{"formula": "ScB7N8", "sg": "Imm2, no. 44", "xc": "PBE+D3(BJ)", "density [g/cm³]": 2.505, "mean distance to the nearest neighbour [Å]": 1.496, "lattice constant a [Å]": 2.605, "lattice constant b [Å]": 25.36, "lattice constant c [Å]": 4.670, "mean distance from the Sc site to its 3 nearest neighbours [Å]": 1.742}
{"formula": "Fe2CoPt", "sg": "Pmmm, no. 47", "xc": "GGA-PBEsol", "density [g/cm³]": 12.49, "mean distance to the nearest neighbour [Å]": 2.495, "lattice constant a [Å]": 2.628, "lattice constant b [Å]": 3.539, "lattice constant c [Å]": 5.228, "mean distance from the Pt site to its 12 nearest neighbours [Å]": 2.615}
{"formula": "sodium phosphide (Na3P)", "sg": "Fm-3m, no. 225", "xc": "GGA-PBEsol", "density [g/cm³]": 1.997, "mean distance to the nearest neighbour [Å]": 2.999, "lattice constant a [Å]": 6.927, "mean distance from the P site to its 8 nearest neighbours [Å]": 2.999, "observed": "Na3P (P63/mmc): density = 1.74 g/cm³"}
{"formula": "strontium zirconate (SrZrO3)", "sg": "Cmcm, no. 63", "xc": "GGA-PBEsol", "density [g/cm³]": 5.477, "mean distance to the nearest neighbour [Å]": 2.186, "lattice constant a [Å]": 8.140, "lattice constant b [Å]": 8.238, "lattice constant c [Å]": 8.205, "shortest distance from Zr to another atom [Å]": 2.087, "observed": "SrZrO3 (orthorhombic-I perovskite, Pnma): density = 5.46 g/cm³ (298 K, theoretical density)"}
{"formula": "CoNi3Al8", "sg": "P4/mmm, no. 123", "xc": "LDA", "density [g/cm³]": 4.310, "mean distance to the nearest neighbour [Å]": 2.413, "lattice constant a [Å]": 3.952, "lattice constant c [Å]": 11.12, "mean distance from the Al site to its first shell of neighbours [Å]": 2.575}
{"formula": "vanadium(II) bromide (VBr2)", "sg": "P-3m1, no. 164", "xc": "PBE+D3(BJ)", "remark": "not the ground state", "density [g/cm³]": 4.693, "mean distance to the nearest neighbour [Å]": 2.621, "lattice constant a [Å]": 3.782, "lattice constant c [Å]": 6.019, "mean distance from the Br site to its 3 nearest neighbours [Å]": 2.621, "observed": "density = 4.52 g/cm³ (298 K), a = 3.768, c = 6.18 Å (CdI2 type)"}
{"formula": "TlGaBi2", "sg": "P4/mmm", "xc": "GGA-PBE", "density [g/cm³]": 9.719, "mean distance to the nearest neighbour [Å]": 3.416, "lattice constant a [Å]": 4.830, "lattice constant c [Å]": 5.068, "mean distance from the Ga site to its 12 nearest neighbours [Å]": 3.472}
{"formula": "La2ScAlO6", "sg": "P4/mmm, no. 123", "xc": "GGA-PBE", "density [g/cm³]": 6.056, "mean distance to the nearest neighbour [Å]": 2.087, "lattice constant a [Å]": 5.539, "lattice constant c [Å]": 3.984, "mean distance from the La site to its 12 nearest neighbours [Å]": 2.786}
{"formula": "Pb2TiRuO6", "sg": "P4/mmm", "xc": "GGA-PBE", "density [g/cm³]": 8.758, "mean distance to the nearest neighbour [Å]": 2.135, "lattice constant a [Å]": 5.657, "lattice constant c [Å]": 3.906, "mean distance from the Pb site to its 12 nearest neighbours [Å]": 2.807}
{"formula": "Mg2CdZn3S6", "sg": "P3m1, no. 156", "xc": "GGA-PBEsol", "density [g/cm³]": 3.582, "mean distance to the nearest neighbour [Å]": 2.366, "lattice constant a [Å]": 3.905, "lattice constant c [Å]": 19.29, "mean distance from the S site to its 4 nearest neighbours [Å]": 2.400}
{"formula": "RuNiGe", "sg": "P63/mmc", "xc": "GGA-PBEsol", "density [g/cm³]": 10.11, "mean distance to the nearest neighbour [Å]": 2.450, "lattice constant a [Å]": 4.176, "lattice constant c [Å]": 5.053, "mean distance from the Ru site to its 11 nearest neighbours [Å]": 2.602}
{"formula": "Ge5CSi10", "sg": "P1, no. 1", "xc": "GGA-PBEsol", "density [g/cm³]": 3.525, "mean distance to the nearest neighbour [Å]": 2.228, "lattice constant a [Å]": 6.563, "lattice constant b [Å]": 7.591, "lattice constant c [Å]": 7.596, "mean distance from the C site to its 4 nearest neighbours [Å]": 2.030}
{"formula": "beta-indium(III) selenide", "xc": "PBE+D3(BJ)", "density [g/cm³]": 6.220, "mean distance to the nearest neighbour [Å]": 2.721, "lattice constant a [Å]": 3.978, "lattice constant c [Å]": 27.26, "mean distance from the In site to its 6 nearest neighbours [Å]": 2.806, "observed": "a = 4.025, c = 28.762 Å (α (rhombohedral, R)); In2Se3 (hexagonal): density = 5.8 g/cm³ (298 K)"}
{"formula": "CdZnSSe", "sg": "P3m1", "xc": "GGA-PBEsol", "density [g/cm³]": 5.118, "mean distance to the nearest neighbour [Å]": 2.439, "lattice constant a [Å]": 4.011, "lattice constant c [Å]": 6.726, "mean distance from the Cd site to its 4 nearest neighbours [Å]": 2.560}
{"formula": "HfMoN2", "sg": "P-6m2, no. 187", "xc": "GGA-PBE", "density [g/cm³]": 9.871, "mean distance to the nearest neighbour [Å]": 2.099, "lattice constant a [Å]": 3.636, "lattice constant c [Å]": 4.444, "mean distance from the Hf site to its 4 nearest neighbours [Å]": 2.130}
{"formula": "BaSrZr2O6", "sg": "Cmmm", "xc": "GGA-PBE", "density [g/cm³]": 5.685, "mean distance to the nearest neighbour [Å]": 2.238, "lattice constant a [Å]": 8.322, "lattice constant b [Å]": 8.376, "lattice constant c [Å]": 4.219, "mean distance from the Zr site to its 6 nearest neighbours [Å]": 2.110}